Si [Fd-3m], interstitial germanium atom at a 90° Shockley partial dislocation, Burgers vector 1/6⟨112⟩, line along ⟨110⟩, glide plane (111), core structure: glide set, with the double-period reconstruction, one defect per 15.4 Å of line
functional: HSE06 on r²SCAN geometries
remark: the same calculation in r2SCAN missed its lab check; the core shifts or is rebuilt, so it depends on the defects' spacing
dislocation binding energy with the Fermi level at the middle of the band gap, positive if attractive, defect charge +2 in the bulk and 0 at the dislocation core: 2.03 eV
defect–dislocation binding energy for q = 0, positive for attraction: 2.13 eV
defect–dislocation binding energy for q = -1, positive for attraction: 2.49 eV

InP [F-43m], Cd on In's site at the P core of the 90° Shockley partial, Burgers vector 1/6⟨112⟩, line along ⟨110⟩, glide plane (111), core structure: glide set, with the double-period reconstruction, one defect per 16.7 Å of line
functional: HSE06 on r²SCAN geometries
remark: the same calculation in r2SCAN missed its lab check in Si; includes the potential of a charged line, which depends on the cell
defect–dislocation binding energy for q = -1, positive for attraction: 0.62 eV

GaAs [F-43m], Fe on Ga's site at the As core of the Frank partial of vacancy type, Burgers vector 1/3⟨111⟩, line along ⟨110⟩, fault plane (111), lowest core structure found, one defect per 16.0 Å of line
functional: r2SCAN
remark: this method missed its lab check in Si; includes the potential of a charged line, which depends on the cell
defect–dislocation binding energy for q = -1, positive for attraction: 0.54 eV

GaN (gallium nitride) [P63mc], O interstitial at the perfect 1/3⟨11-20⟩(0001) screw dislocation, Burgers vector 1/3⟨11-20⟩, line along ⟨11-20⟩, core structure: shuffle set, in the middle of a six-membered ring, one defect per 12.7 Å of line
functional: HSE06 on r²SCAN geometries
remark: the same calculation in r2SCAN missed its lab check in Si; the core shifts or is rebuilt, so it depends on the defects' spacing
defect–dislocation binding energy for q = 0, positive for attraction: 3.80 eV

SiC [F-43m], Ga substituting for Si at the C core of the Lomer edge dislocation, Burgers vector 1/2⟨110⟩, line along ⟨110⟩, glide plane (001), core structure: 5/7 ring, one defect per 12.3 Å of line
functional: HSE06 on r²SCAN geometries
remark: the same calculation in r2SCAN missed its lab check in Si; the crystal between the cell's cores is strongly sheared
binding energy to the dislocation (positive = attractive) at a Fermi level 0.34 eV above the VBM: 1.34 eV
binding energy to the dislocation (positive = attractive) at a Fermi level 2.18 eV above the VBM: 1.34 eV

Ta [Im-3m], substitutional Nb on the Ta site at the 1/2⟨111⟩ 71° mixed dislocation, Burgers vector 1/2⟨111⟩, line along ⟨111⟩, glide plane (110), one defect per 8.5 Å of line
functional: RPBE on PBEsol geometries
remark: the same calculation in r2SCAN missed its lab check
binding energy to the dislocation (positive = attractive): 0.05 eV

AlN (aluminum nitride) [P63mc], substitutional Be on the Al site at a pure-edge threading dislocation (b = a), Burgers vector 1/3⟨11-20⟩, line along [0001], glide plane (1-100), core structure: 4 ring, one defect per 10.0 Å of line
functional: HSE06 on r²SCAN geometries
remark: the same calculation in r2SCAN missed its lab check in Si; the clean core has a lower form, which was corrected for
defect–dislocation binding energy for q = -1, positive for attraction: 1.78 eV
defect–dislocation binding energy for q = 0, positive for attraction: 2.32 eV